Calculated properties

| formula | space group | case | theory | remark | result |
|---|---|---|---|---|---|
| otherwise adsorbate-free Si(001)-(2×1) | - | reaction SiH2* → SiH* + H* (decomposition of an adsorbed fragment; the group's H moves to a surface Si atom that is two bonds from its site) bridging the two atoms of one dimer (Ge and Ge), in-plane supercell area 2.36 nm² | r2SCAN+rVV10 | - | TS distance between the H and Si atoms that become bonded 1.70 angstrom; R(Si-H) in the transition-state geometry, bond broken 1.99 angstrom; lower bound on the imaginary frequency of the transition state 839 cm-1 |
| HF-mediated Si–O bond scission in the SiO2 model cluster Si(OSiH3)(OH)2-OSiH3 in water | - | 1 further explicit water, etchant at 1 mol/L, associative path | DLPNO-CCSD(T)/CBS//B3LYP-D4 plus ωB97M-V/SMD solvation | this method missed its lab check; in ωB97M-V/SMD it lies below a neighboring minimum, so is no barrier from that side | ΔG(TS3, Si–O cleavage) vs. separated reactants at 25 °C 41.1 kJ/mol |
| Cl segregated to the Σ7 (21-30)[0001] symmetric tilt GB in hexagonal close-packed Ru | - | substituted for Ru, areal solute concentration 3.28 atoms/nm² | PBEsol + Landauer transport | the same calculation in r2SCAN missed its lab check on pure metals' clean boundaries; the solute changed the boundary's structure | segregation-induced change in GB specific resistance 0.409 fΩ m²; ASR (area-specific resistance) 0.990 fΩ m²; mean electron reflectance 59.1 %; G/A (Landauer) 0.5968 ×10¹⁵ S/m² |
| β-Si3N4(0001) with respective NH2 and NH surface densities of 6.0 and 6.0 nm⁻² | - | reaction N-H* + SiHCl3 → N-SiCl3* + H2 (first ligand exchange), A_cell = 1.50 nm² | r2SCAN+rVV10 | not checked against measurements | adsorption energy E_ads of the reactant (negative = exothermic) -0.65 eV; ΔE_rxn (separated reactants → separated products) -1.12 eV; ΔE_rxn from separated reactants to products still adsorbed on the surface -1.18 eV; energy change on desorption of the product molecule (adsorbed → gas) 0.07 eV |
| aqueous conversion of [Fe(CN)3(H2O)3] (octahedral, doublet, ligand bound by 3 C) to [Fe(CN)3(H2O)3] (octahedral, sextet, ligand bound by 3 C) | - | ligand, in any protonation state: cyanide | r2SCAN-D4/SMD//B3LYP-D4 with no outer waters | not checked against measurements | ΔG⦵ at 25 °C 63.1 kJ/mol |
| β-Ga2O3 | C2/m | interstitial C, net spin 0 μB at charge +4 and 1 μB at charge +3 | DD-r2SCAN | one charge is never the lowest (negative U); the host also self-traps holes; from an extrapolated curve; such barriers missed their lab check, and real ones can be far lower | Marcus barrier for hole capture in charge state +3 0.15 eV |
| Cu substituting for Si at the (110) twin boundary in MnP-type NiSi | - | most stable site, one solute atom per 0.68 nm² | r2SCAN meta-GGA | - | shortest Cu–Si interatomic distance involving the solute 2.37 angstrom; shortest Cu–Ni interatomic distance involving the solute 2.44 angstrom; Bader charge of the copper solute 0.00 e; Voronoi volume of the Cu solute 12.2 Å³ |
| the reaction BO* → B* + O* on Si-terminated TaSi2(10-12) | - | - | harmonic transition-state theory on RPBE//rev-vdW-DF2 | - | log₁₀ of the forward rate constant kf (s⁻¹) at 200 °C 5.6; log₁₀ of the forward rate constant kf (s⁻¹) at 300 °C 6.8; log₁₀ of the forward rate constant kf (s⁻¹) at 400 °C 7.7 |
| clean (111) facet of Cu | - | reaction RuO4 → RuO3* + O* at a full inhibitor layer of benzotriazole (bound by benzotriazole → C6H4N3* + ½ H2; 4.7 per nm²), in-plane cell area 1.48 nm² | optB88-vdW//r2SCAN+rVV10 | not checked against measurements; the inhibitors move aside, over an unknown barrier | reaction energy before product desorption, relative to the separated reactants -1.04 eV |
| CH2NC(CH3)NC adsorbed on Ni-terminated δ-Ni2Si(100) (axes b < a < c) | - | - | r2SCAN+rVV10//rev-vdW-DF2 | the same calculation in rev-vdW-DF2 missed its lab check | ΔEf (vs. CH4(g), NH3(g), H2(g)) 6.17 eV |
| gas-phase reaction NF2Cl → NF2 + Cl | - | - | PBE0-D3(BJ) | not checked against measurements | bond dissociation enthalpy (BDE) at 298 K 141.2 kJ/mol; reaction entropy ΔSr (298 K, 1 bar) 133 J/(mol K) |
| the aqueous cleavage of the Si-H bond of SiH3-H by OH⁻ | - | 3 further explicit waters, etchant at 1 mol/L, associative path | ωB97M-V/C-PCM//B3LYP-D4 | this method missed its lab check | free energy of the product complex with respect to the isolated reactants at 25 °C -70.7 kJ/mol |
| gaseous InMe(OtBu) | - | name: (tert-butoxo)(methyl)indium | ωB97M-V without VV10//ωB97X-D3(BJ) | not checked against measurements | static isotropic electronic polarizability α_iso 17.4 Å³ |
| oxygen-vacancy–chlorine complex near the interface of an amorphous SiO2 film on amorphous InGaZnO4 | - | in the amorphous InGaZnO4, 2.2 Å away from interface 1 | HSE06 hybrid DFT | one site in one model | net magnetic moment (spin only) in charge state +1 0.00 Bohr magnetons; shortest bond distance from the Cl atom, to a neighbouring Zn, charge state +1 2.426 angstrom; IAO charge of the Cl atom, charge state +1 -0.30 e |
| excess Al atom in non-crystalline MgSiO3 | - | charge state +3, averaged over cells | r2SCAN+rVV10 on r2SCAN geometries | not checked against measurements; a learned potential made the glass; a lower path may be missing | barrier for 10 Å migration out of its deepest site 4.03 eV |
| interstitial C segregated to the (114)[1-10] STGB of C11b-structured WSi2 | - | most stable interstitial site, solute coverage of 1 atom per 0.82 nm² | r2SCAN meta-GGA | not checked against measurements | ΔE_seg (bulk interstitial reference in WSi2, negative = segregation favored) -3.03 eV |
| clean (0001) facet of Co | - | reaction MoCl5 → MoCl5* (between the inhibitors) at a full inhibitor layer of acetylacetone (enol) (bound by Hacac → C5H7O2* + ½ H2; 2.7 per nm²), A = 1.47 nm², P = 10 Pa | transition-state theory on rev-vdW-DF2//r2SCAN+rVV10 | not checked against measurements; each molecule is taken to wait as the bound ion; from a constrained structure, not a true saddle; other bonds change too; the adsorbed precursor is ionized, so this holds only at about one per cell; the inhibitors move aside, over an unknown barrier; the product can fall back, so it assumes a further step that takes 1 s; the top may be a constrained point on the way into the layer; with estimated vibrations | log10 of the net turnover frequency in s⁻¹ at 250 °C, neglecting competing reactions -5.6; log10 of the net turnover frequency in s⁻¹ at 400 °C, neglecting competing reactions -6.2; log10 of the net turnover frequency in s⁻¹ at 550 °C, neglecting competing reactions -7.6 |
| uncovered (111) face of iridium | - | surface Ir atom (bonded to 9 Ir, and to Si of the adsorbate; 0.1 Å above the adsorbate-free surface's top heavy atom) beside reacted SiH3 (split into SiH (on Ir) and 2 × H (on Ir)), surface coverage 0.98 nm⁻² | RPBE ΔSCF on r2SCAN+rVV10 geometries | its lab check passed, but had no case like this; other products may be lower | Ir 4f7/2 binding energy (referenced to the Fermi level, calibrated to one measured line) 60.44 eV; ΔBE(Ir 4f7/2) vs. the substrate peak -0.37 eV |
| bare W(110) | - | tetrakis(ethylmethylamido)hafnium adsorbed on a full inhibitor layer of butanal (bound by butanal → C4H7O* + ½ H2; 4.0 per nm²), 1.48 nm² cell | r2SCAN+rVV10 | - | closest H···H contact between the adsorbed molecule and the inhibitor layer 2.06 angstrom; Hf height of the precursor above the pristine layer's top heavy atom 2.9 angstrom; adsorbate net charge from Bader analysis 0.02 e |
| a-HfO2 with a surface OH coverage of 6.7 per nm² | - | reaction imidazole → N2C3H3* + H* (by N-H scission), in-plane cell area 1.19 nm² | rev-vdW-DF2//r2SCAN+rVV10 | not checked against measurements; one patch of a glass that a learned potential made | reaction energy before product desorption, relative to the separated reactants -0.68 eV |
| gaseous SbS2 | - | name: antimony disulfide | ωB97M-V//ωB97X-D3(BJ) | spin-contaminated | weight of S-centered 3p orbitals in the vertical-ionization hole orbital 84 %; weight of Sb-centered 5s orbitals in the vertical-ionization hole orbital 7 %; weight of Sb-centered 5p orbitals in the vertical-ionization hole orbital 7 %; rms radius of the hole orbital for vertical ionization 1.9 angstrom |
| rock-salt TiC | Fm-3m | Pt on Ti's site | r2SCAN meta-GGA | not checked against measurements | one third of the trace of the isotropic elastic dipole tensor, Tr(P)/3 (positive if the defect expands the lattice) 1.6 eV |
| cobalt interstitial embedded in the layer of an unsupported 2H-MoSe2 monolayer | - | - | HSE06 hybrid DFT | a charge is only barely stable | charge state with the lowest formation energy at midgap EF 0.00 e; largest stable q (signed) 1 e; lowest thermodynamically stable charge state -1 e |
| Si(001)/Si4O5N2 system | - | Si dangling bond (backed by three Si, a centre of the Pb family) near the interface, 0.9 Å into the Si from interface 1, total charge 0, reaction: Si• + HF → Si-F + H | r2SCAN+rVV10 + transition-state theory with a kT/h prefactor | one path at one site in one model; a route with other bond changes is lower; the released atom ends up bonded, not free; not checked against measurements | log10 of the zero-point-energy-corrected forward reaction frequency in Hz (s⁻¹) at 125 °C 6.5; log10 of the zero-point-energy-corrected forward reaction frequency in Hz (s⁻¹) at 400 °C 9.4; log10 kr (s⁻¹, ZPE-corrected, T = 125 °C) -2.2; log10 kr (s⁻¹, ZPE-corrected, T = 400 °C) 4.2 |